Crystal & Symmetry & Method & Mixing energy relative to Ge2Sb2Te5 and Ge2Bi2Te5 in the Cm structure [meV atom⁻¹] \\
\hline
Ge2BiSbTe5 & Cm & PET-OMat-S (machine-learned potential) & 1.059 \\